First-principles data

Formula	Space group	Case	Theory	Work function [eV]
Na3Pd13Si2	P4/mmm	(115) surface	DFT-r2SCAN	4.20
ThRuInH2	P63/mmc	(11-24) facet	DFT-PBEsol	3.77
SrIrGa4	Pmma	(211) facet	DFT-r2SCAN	3.77
RhTc2O6	P-31m	(10-11) facet	DFT-r2SCAN	5.56
Nb2CSe2	R-3m	(0001) facet	DFT-r2SCAN	5.33
Nd2Ni2In	P4/mbm	(201) facet, nonmagnetic calculation	DFT-r2SCAN	3.24
Zr7C6O2	P-3m1	(0001) facet	DFT-r2SCAN	5.21
NaLa2Sb2Se2I	P4/nmm	(001) facet	r²SCAN+rVV10	4.00
YZr2N	Cmmm	(041) facet	DFT-r2SCAN	2.71
Ba2PtAu2	C2/m	(100) surface	DFT-r2SCAN	1.76
Hf7N	P63/mmc	(10-12) surface	DFT-r2SCAN	3.81
Mg2Cu3Be	P63/mmc	(21-30) facet	DFT-PBEsol	3.98
CuBe2	Fd-3m	(210) facet	DFT-r2SCAN	4.61
Fe4Co3	R-3m	(10-14) facet	DFT-r2SCAN	4.13
Fe5Ga2Si	I4/mmm	(101) facet	DFT-r2SCAN	4.40
Cu6AgAu5	C2/m	(40-1) facet	DFT-r2SCAN	4.88
ordered PtGe0.5Si0.5	P21/m	(001) facet	DFT-r2SCAN	4.73
cubic perovskite BaNbO3	-	(210) facet	DFT-r2SCAN	2.13
Pt3CuAl	Cmcm	(010) facet	DFT-r2SCAN	5.46
HfTi2Mo3C6	P6322	(11-22) facet	DFT-r2SCAN	4.61
La3Fe2Sb6	Cmme	(010) facet	DFT-r2SCAN	3.64
FeIr2Be	Fm-3m	(211) surface	DFT-r2SCAN	4.79
ScReC2	P63/mmc	(10-13) facet	DFT-r2SCAN	3.44
AgHfTi2Se6	P-31m	(10-12) facet	DFT-r2SCAN	5.12